Relaxed structures from a DFT study of interstitial Ni at the Ga core of the perfect 60° dislocation in GaP (F-43m)

They can include metastable forms and reference structures, such as a clean host or a free molecule. Learned potentials proposed many of the starting structures, and made any amorphous part.

The defect in the dipole's cell (Ga288NiP288, charge +2), relaxed in r2SCAN:
577
Lattice="18.2202 -18.9769 -0.8794 21.7806 18.9769 0.4988 0 0 15.4207" pbc="T T T"
P 23.851 -0.415 -0.216
P 22.114 -3.562 0.006
Ga 17.64 -2.766 -0.016
Ga 24.33 -2.758 0.013
P 20.064 -6.715 0.143
Ga 22.281 -5.929 0.13
P 15.491 -3.611 0.056
P 19.861 -16.201 0.193
Ga 22.137 -15.398 0.194
P 22.296 -13.03 0.222
Ga 24.562 -12.267 0.247
Ga 17.877 -12.234 0.244
P 17.909 -9.876 0.241
P 24.612 -9.877 0.221
Ga 20.123 -9.08 0.204
P 26.861 -6.663 0.197
Ga 15.648 -5.967 0.192
P 29.12 -3.336 0.175
Ga 15.537 -15.385 0.252
P 15.665 -13.037 0.299
Ga 13.541 -9.17 0.332
Ga 26.865 -9.08 0.264
P 13.498 -6.85 0.305
Ga 29.111 -5.786 0.258
Ga 11.238 -3.211 0.284
P 10.775 -0.902 0.325
P 11.331 -9.901 0.473
Ga 31.545 -2.693 0.462
Ga 9.094 -6.195 0.58
P 38.911 -0.411 0.639
P 6.869 -6.809 0.683
P 9.087 -3.901 0.707
P 32.249 -0.418 0.668
Ga 34.692 0.485 0.661
Ga 4.941 -2.754 0.813
P 35.102 2.807 0.809
Ga 33.122 6.763 0.92
P 5.426 -0.412 0.998
Ga 1.185 0.431 1.017
Ga 30.906 3.828 0.977
P 30.895 6.119 1.027
Ga 7.677 0.369 1.057
P 8.448 2.645 1.125
P 28.752 3.012 1.131
Ga 28.659 9.852 1.116
P 10.871 5.78 1.24
Ga 26.498 6.794 1.198
P 13.127 9.076 1.245
P 26.453 9.119 1.214
Ga 10.886 3.345 1.277
P 24.337 5.943 1.31
Ga 13.127 6.659 1.301
P 19.871 9.08 1.335
Ga 15.386 9.869 1.313
Ga 22.087 9.884 1.307
P 22.134 12.247 1.332
P 15.44 12.256 1.314
Ga 24.347 13.061 1.288
P 15.631 2.731 1.443
Ga 24.471 3.593 1.37
P 17.698 5.916 1.373
Ga 19.917 6.715 1.364
Ga 17.707 13.036 1.352
P 17.89 15.408 1.4
P 24.504 15.423 1.36
Ga 20.18 16.223 1.409
P 22.319 2.751 1.462
Ga 17.854 3.551 1.458
P 13.912 -0.502 1.606
Ga 16.075 0.388 1.629
P 20.529 -0.419 1.695
P 27.182 -0.339 1.702
Ga 22.702 0.406 1.674
P 18.761 -3.569 1.937
Ga 20.95 -2.766 1.908
Ga 29.124 0.85 1.886
P 25.562 -3.514 1.984
Ga 14.403 -2.833 1.97
Ga 27.814 -2.662 2.036
Ga 18.795 -15.397 2.13
P 21.24 -9.867 2.136
Ga 23.478 -9.084 2.139
P 16.748 -6.739 2.125
P 23.441 -6.704 2.074
Ga 18.939 -5.93 2.065
Ga 25.677 -5.897 2.102
P 16.554 -16.226 2.162
P 18.955 -13.034 2.165
Ga 14.606 -12.243 2.244
Ga 21.192 -12.236 2.151
P 27.992 -9.914 2.213
Ga 16.812 -9.094 2.175
P 30.257 -6.625 2.217
P 12.363 -3.874 2.172
P 14.62 -9.906 2.264
Ga 12.413 -6.18 2.263
Ga 10.223 -9.185 2.429
Ga 32.548 -5.897 2.357
P 32.691 -3.513 2.398
P 10.207 -6.876 2.481
Ga 35.034 -2.76 2.454
Ga 5.817 -6.001 2.629
Ga 8.046 -3.013 2.632
P 35.576 -0.422 2.585
Ga 37.869 0.41 2.572
Ga 31.415 0.676 2.637
P 5.86 -3.659 2.718
P 10.678 -0.854 2.651
Ga 34.114 3.656 2.758
P 34.18 5.981 2.83
P 8.544 -0.698 2.937
P 2.217 -0.396 2.94
P 31.919 2.957 2.853
Ga 4.494 0.433 2.973
P 5.006 2.766 3.004
Ga 7.341 3.504 3.047
Ga 29.8 6.83 2.979
P 29.768 9.138 3.028
Ga 27.655 3.757 3.077
P 7.458 5.889 3.066
P 27.607 6.069 3.113
Ga 9.74 6.641 3.143
Ga 23.232 6.733 3.243
P 16.52 9.079 3.25
P 23.179 9.088 3.228
Ga 12.005 9.923 3.152
Ga 25.37 9.898 3.157
P 25.391 12.24 3.201
P 12.162 2.667 3.265
P 25.576 2.802 3.306
Ga 14.437 3.52 3.337
P 14.306 5.897 3.252
P 21.04 5.923 3.297
Ga 16.552 6.702 3.289
Ga 18.759 9.872 3.263
P 18.817 12.244 3.275
Ga 21.056 13.047 3.269
P 21.246 15.414 3.328
Ga 23.495 16.242 3.313
Ga 12.667 0.36 3.397
P 19.009 2.753 3.409
Ga 21.2 3.564 3.377
P 17.205 -0.421 3.598
P 23.861 -0.411 3.639
Ga 19.385 0.403 3.59
Ga 25.999 0.479 3.585
Ga 17.634 -2.764 3.846
P 15.481 -3.602 3.927
P 22.117 -3.561 3.865
Ga 24.334 -2.755 3.869
P 19.859 -16.204 4.05
P 20.065 -6.717 4.001
Ga 22.283 -5.929 3.987
P 29.159 -3.299 4.032
Ga 11.17 -3.027 3.956
Ga 15.513 -15.417 4.101
Ga 22.138 -15.399 4.056
P 22.298 -13.03 4.08
Ga 24.565 -12.265 4.107
Ga 17.869 -12.245 4.1
P 17.907 -9.884 4.099
P 24.618 -9.873 4.079
Ga 20.122 -9.084 4.061
Ga 26.872 -9.069 4.121
P 26.874 -6.649 4.053
Ga 15.642 -5.959 4.052
Ga 29.129 -5.76 4.114
P 15.657 -13.06 4.156
Ga 13.534 -9.148 4.212
P 13.486 -6.822 4.209
P 11.33 -9.9 4.335
Ga 31.618 -2.641 4.322
Ga 9.111 -6.109 4.42
P 6.889 -6.768 4.534
P 9.076 -3.783 4.516
P 38.902 -0.417 4.489
Ga 34.562 0.428 4.523
P 32.253 -0.317 4.555
Ga 4.977 -2.747 4.691
P 35.072 2.761 4.661
Ga 30.919 3.794 4.819
Ga 33.12 6.763 4.779
P 5.584 -0.422 4.871
Ga 1.179 0.428 4.869
P 30.9 6.094 4.875
Ga 7.926 0.361 4.957
P 8.502 2.672 4.978
P 28.759 2.996 4.976
Ga 28.672 9.885 4.975
P 10.881 5.805 5.097
Ga 26.504 6.809 5.057
P 13.134 9.089 5.101
P 26.465 9.137 5.07
Ga 24.355 13.066 5.148
Ga 10.917 3.381 5.158
Ga 24.474 3.6 5.23
P 17.699 5.918 5.229
P 24.342 5.952 5.168
Ga 13.136 6.674 5.161
Ga 19.918 6.718 5.22
P 19.873 9.084 5.191
Ga 15.392 9.878 5.169
Ga 22.089 9.888 5.163
P 15.448 12.267 5.17
P 22.14 12.253 5.188
Ga 17.717 13.04 5.207
P 24.528 15.428 5.225
P 15.628 2.743 5.297
P 22.322 2.755 5.32
Ga 17.853 3.552 5.313
P 17.906 15.411 5.26
Ga 20.195 16.217 5.271
P 13.8 -0.487 5.388
Ga 15.991 0.39 5.449
Ga 22.707 0.41 5.529
P 20.533 -0.416 5.551
P 27.165 -0.342 5.565
P 18.757 -3.566 5.794
P 25.569 -3.512 5.838
Ga 14.328 -2.81 5.81
Ga 20.946 -2.764 5.762
Ga 29.077 0.864 5.834
P 23.444 -6.704 5.93
Ga 18.937 -5.928 5.919
Ga 27.827 -2.659 5.89
P 16.551 -16.231 6.014
Ga 18.791 -15.4 5.983
P 18.955 -13.037 6.021
Ga 21.192 -12.238 6.007
P 21.242 -9.869 5.991
Ga 16.811 -9.091 6.029
Ga 23.481 -9.085 5.996
P 16.746 -6.736 5.981
Ga 25.681 -5.895 5.957
P 12.204 -3.651 6
Ga 14.602 -12.249 6.096
P 14.621 -9.911 6.122
P 27.995 -9.909 6.069
P 30.263 -6.616 6.073
Ga 12.351 -5.999 6.103
Ga 32.554 -5.887 6.211
Ga 10.221 -9.147 6.273
P 10.191 -6.831 6.325
P 32.71 -3.5 6.259
Ga 35.057 -2.752 6.32
P 35.586 -0.416 6.434
Ga 37.872 0.404 6.425
Ga 5.841 -5.969 6.491
Ga 8.141 -2.953 6.53
Ga 31.371 0.684 6.534
P 5.936 -3.626 6.588
Ga 34.108 3.642 6.607
P 31.91 2.956 6.722
P 34.178 5.971 6.684
P 2.238 -0.397 6.778
Ga 4.536 0.417 6.808
Ga 29.81 6.827 6.827
P 8.787 -0.696 6.872
P 5.02 2.757 6.853
Ga 7.359 3.492 6.911
Ga 27.667 3.755 6.928
P 7.466 5.882 6.92
P 29.775 9.142 6.878
P 27.614 6.068 6.965
Ga 9.746 6.645 7.005
Ga 12.009 9.929 7.009
Ga 25.377 9.912 7.012
P 12.182 2.64 7.105
P 14.31 5.9 7.108
Ga 16.552 6.706 7.144
Ga 23.232 6.74 7.098
P 16.522 9.084 7.104
P 23.184 9.096 7.082
Ga 18.761 9.876 7.119
P 18.819 12.248 7.134
P 25.411 12.256 7.057
Ga 21.06 13.047 7.128
P 25.583 2.803 7.162
Ga 14.424 3.519 7.189
Ga 21.195 3.564 7.232
P 21.041 5.925 7.151
P 21.254 15.412 7.191
Ga 23.503 16.243 7.171
Ga 12.64 0.286 7.259
P 19.004 2.754 7.263
P 17.166 -0.415 7.427
Ga 19.356 0.401 7.429
P 23.853 -0.411 7.498
Ga 25.991 0.477 7.452
P 22.114 -3.559 7.716
Ga 17.603 -2.757 7.687
Ga 24.331 -2.755 7.72
Ga 22.281 -5.928 7.839
P 15.446 -3.591 7.76
P 19.865 -16.206 7.899
Ga 22.146 -15.408 7.904
P 22.302 -13.037 7.932
P 24.62 -9.88 7.934
Ga 20.121 -9.082 7.913
P 20.063 -6.716 7.854
P 26.875 -6.651 7.908
Ga 15.626 -5.945 7.897
P 29.16 -3.3 7.888
Ga 15.513 -15.417 7.951
P 15.658 -13.061 8.006
Ga 24.57 -12.275 7.962
Ga 17.868 -12.243 7.952
P 17.907 -9.881 7.951
Ga 13.517 -9.108 8.04
Ga 26.873 -9.072 7.978
P 13.454 -6.77 8.018
Ga 29.129 -5.762 7.971
Ga 11.188 -2.94 8.021
P 10.687 -0.669 7.99
P 11.323 -9.884 8.177
Ga 31.62 -2.645 8.183
Ga 9.096 -6.127 8.289
P 38.91 -0.418 8.342
P 6.879 -6.785 8.394
P 9.099 -3.834 8.408
P 32.266 -0.325 8.415
Ga 34.566 0.426 8.367
Ga 4.983 -2.749 8.548
P 35.073 2.76 8.513
Ga 33.119 6.776 8.625
P 5.549 -0.43 8.746
Ga 1.198 0.425 8.714
Ga 30.919 3.797 8.686
P 30.901 6.098 8.733
Ga 7.884 0.324 8.788
P 8.499 2.644 8.839
P 28.763 2.987 8.835
Ga 28.666 9.874 8.828
P 10.883 5.785 8.949
Ga 26.5 6.804 8.907
P 26.46 9.13 8.923
Ga 10.914 3.344 8.987
P 24.339 5.949 9.021
Ga 13.131 6.668 9.013
P 13.133 9.085 8.955
P 19.874 9.084 9.046
Ga 15.39 9.878 9.023
Ga 22.09 9.889 9.019
P 15.446 12.268 9.025
P 22.143 12.252 9.045
Ga 24.359 13.066 9.003
Ga 24.469 3.598 9.082
P 17.699 5.919 9.084
Ga 19.918 6.718 9.075
Ga 17.716 13.041 9.067
P 17.904 15.413 9.131
P 24.535 15.425 9.08
Ga 20.196 16.217 9.132
P 15.628 2.738 9.15
P 22.317 2.754 9.173
Ga 17.847 3.553 9.169
P 13.865 -0.492 9.269
Ga 16.021 0.386 9.33
P 20.509 -0.416 9.398
P 27.178 -0.342 9.421
Ga 22.686 0.407 9.379
P 18.743 -3.563 9.636
Ga 20.934 -2.763 9.61
P 25.559 -3.516 9.688
Ga 14.347 -2.804 9.682
Ga 27.811 -2.668 9.737
Ga 29.11 0.851 9.688
Ga 18.795 -15.397 9.83
P 21.241 -9.868 9.842
Ga 23.479 -9.085 9.846
P 16.737 -6.73 9.825
P 23.44 -6.706 9.781
Ga 18.929 -5.924 9.768
Ga 25.676 -5.899 9.809
P 16.555 -16.227 9.863
P 18.957 -13.034 9.871
Ga 14.601 -12.233 9.936
Ga 21.192 -12.237 9.855
P 14.613 -9.893 9.95
P 27.993 -9.923 9.925
Ga 16.807 -9.085 9.877
P 30.256 -6.63 9.928
P 12.261 -3.729 9.926
Ga 12.369 -6.049 9.977
Ga 10.222 -9.161 10.132
Ga 32.544 -5.894 10.066
P 32.68 -3.509 10.128
P 10.196 -6.852 10.186
Ga 35.024 -2.759 10.185
Ga 5.838 -5.972 10.348
P 35.57 -0.42 10.287
Ga 37.866 0.41 10.273
P 5.934 -3.63 10.45
Ga 8.142 -2.964 10.387
Ga 31.419 0.677 10.407
Ga 34.117 3.658 10.454
P 34.178 5.984 10.531
P 2.233 -0.398 10.638
P 31.924 2.955 10.589
Ga 4.523 0.416 10.669
P 5.016 2.754 10.711
Ga 29.804 6.829 10.68
P 29.771 9.14 10.733
P 8.786 -0.703 10.768
Ga 7.358 3.474 10.76
Ga 27.657 3.756 10.773
P 7.466 5.868 10.778
P 27.609 6.068 10.817
Ga 9.748 6.627 10.855
P 23.184 9.093 10.938
Ga 12.005 9.918 10.862
Ga 25.377 9.908 10.867
P 25.409 12.252 10.914
P 12.173 2.619 10.952
P 25.577 2.8 11.013
Ga 14.415 3.506 11.038
P 14.305 5.889 10.962
P 21.039 5.924 11.007
Ga 16.547 6.699 10.998
Ga 23.232 6.737 10.953
P 16.519 9.078 10.958
Ga 18.759 9.871 10.974
P 18.819 12.243 10.99
Ga 21.059 13.046 10.983
Ga 23.506 16.24 11.025
Ga 12.624 0.264 11.096
P 19.003 2.752 11.119
Ga 21.193 3.563 11.088
P 21.254 15.412 11.051
P 17.179 -0.421 11.305
P 23.843 -0.414 11.343
Ga 19.363 0.4 11.298
Ga 25.979 0.472 11.289
Ga 17.62 -2.762 11.549
P 15.467 -3.598 11.626
P 22.109 -3.561 11.565
Ga 24.326 -2.757 11.571
P 20.061 -6.713 11.703
Ga 22.279 -5.928 11.691
P 29.112 -3.348 11.735
P 19.861 -16.201 11.75
Ga 15.539 -15.38 11.795
Ga 22.137 -15.396 11.751
P 22.296 -13.029 11.783
Ga 24.563 -12.272 11.808
Ga 17.878 -12.232 11.803
P 17.909 -9.873 11.8
P 24.613 -9.881 11.785
Ga 20.122 -9.078 11.765
Ga 26.865 -9.084 11.83
P 26.859 -6.669 11.762
Ga 15.635 -5.952 11.757
Ga 29.106 -5.793 11.823
P 15.666 -13.033 11.851
Ga 13.53 -9.146 11.897
P 13.479 -6.821 11.876
Ga 11.191 -2.969 11.875
P 10.691 -0.698 11.882
P 11.328 -9.901 12.034
Ga 31.518 -2.682 12.039
Ga 9.098 -6.143 12.144
P 6.879 -6.791 12.249
P 38.908 -0.414 12.184
Ga 34.689 0.494 12.228
P 9.099 -3.849 12.268
P 32.141 -0.405 12.325
Ga 4.979 -2.752 12.402
P 35.106 2.813 12.367
Ga 30.915 3.801 12.539
Ga 33.119 6.763 12.482
P 5.532 -0.431 12.619
Ga 1.175 0.432 12.552
P 30.897 6.099 12.584
Ga 7.877 0.31 12.672
P 8.489 2.63 12.71
P 28.754 3.003 12.68
Ga 28.664 9.869 12.682
Ga 10.904 3.318 12.833
P 10.88 5.766 12.807
Ga 26.499 6.8 12.762
P 13.129 9.075 12.811
P 26.459 9.126 12.779
Ga 24.471 3.596 12.937
P 17.694 5.912 12.938
P 24.339 5.946 12.876
Ga 13.126 6.656 12.866
Ga 19.914 6.713 12.93
P 19.871 9.079 12.901
Ga 15.386 9.869 12.876
Ga 22.087 9.884 12.873
P 22.14 12.248 12.901
P 15.44 12.256 12.877
Ga 17.707 13.034 12.918
Ga 24.355 13.062 12.858
P 24.532 15.421 12.939
P 15.619 2.725 13.005
P 22.319 2.753 13.028
Ga 17.842 3.544 13.024
P 17.889 15.406 12.981
Ga 20.179 16.219 12.984
P 13.831 -0.512 13.159
Ga 16.004 0.371 13.196
Ga 22.7 0.407 13.237
P 20.527 -0.418 13.256
P 27.148 -0.365 13.26
P 18.76 -3.568 13.494
P 25.55 -3.522 13.545
Ga 14.367 -2.817 13.547
Ga 20.948 -2.766 13.468
Ga 29.032 0.869 13.524
P 23.436 -6.706 13.636
Ga 18.938 -5.929 13.625
Ga 27.803 -2.685 13.595
P 16.575 -16.172 13.722
Ga 18.817 -15.378 13.689
P 18.963 -13.02 13.727
Ga 21.197 -12.23 13.712
P 21.24 -9.863 13.698
Ga 16.813 -9.094 13.734
Ga 23.478 -9.085 13.701
P 16.748 -6.739 13.682
Ga 25.671 -5.904 13.664
P 12.295 -3.796 13.741
Ga 14.604 -12.253 13.797
P 14.624 -9.918 13.809
P 27.988 -9.926 13.778
P 30.246 -6.641 13.782
Ga 12.383 -6.113 13.82
Ga 32.536 -5.913 13.92
Ga 10.223 -9.182 13.986
P 10.197 -6.875 14.039
P 32.66 -3.536 13.963
Ga 35.007 -2.754 14.025
P 35.726 -0.444 14.147
Ni 33.499 -0.313 14.121
Ga 37.966 0.48 14.129
Ga 5.837 -5.983 14.2
Ga 8.147 -3.003 14.249
P 5.931 -3.637 14.305
Ga 31.256 0.725 14.323
Ga 34.105 3.642 14.318
P 31.898 2.973 14.449
P 34.176 5.971 14.39
P 2.178 -0.393 14.483
Ga 4.439 0.439 14.489
Ga 29.803 6.824 14.535
P 4.996 2.764 14.559
Ga 7.337 3.498 14.605
Ga 27.66 3.754 14.636
P 7.455 5.882 14.627
P 29.769 9.133 14.587
P 8.764 -0.737 14.726
P 27.608 6.065 14.673
Ga 9.739 6.627 14.702
Ga 12 9.911 14.716
Ga 25.375 9.904 14.722
P 12.159 2.606 14.831
P 14.3 5.881 14.818
Ga 23.232 6.735 14.808
P 16.514 9.073 14.813
P 23.182 9.09 14.793
Ga 18.754 9.867 14.828
P 18.811 12.238 14.842
P 25.407 12.249 14.769
Ga 21.05 13.041 14.835
P 25.58 2.795 14.869
Ga 14.42 3.498 14.898
Ga 21.196 3.563 14.942
P 21.039 5.922 14.861
Ga 16.545 6.694 14.853
P 21.239 15.408 14.896
Ga 23.481 16.241 14.868
P 19.006 2.75 14.972
Ga 12.726 0.297 15.056
Ga 19.381 0.4 15.149
P 17.201 -0.425 15.152
Ga 25.989 0.468 15.153
